DFT results

| crystal | space group | method | B0 [GPa] |
|---|---|---|---|
| orthorhombic HfOsB2 | No. 62 | DFT (r2SCAN) | 269 |
| rhombohedral BaSiH6 | No. 166 | DFT (r2SCAN) | 39 |
| triclinic Na4MgWO6 | No. 2 | r2SCAN+rVV10 | 90 |
| monoclinic Mn4O5(OH)3 | No. 6 | r2SCAN+U | 106 |